Calculated properties

Q: What does r2SCAN+U+rVV10 give for TlGe2VBr8 in P-3?
A: The me* is 46.00 mₑ.

Q: What does r2SCAN+rVV10 give for Tl2RuBr2Cl4 in C2/m?
A: The me* is 2.70 mₑ.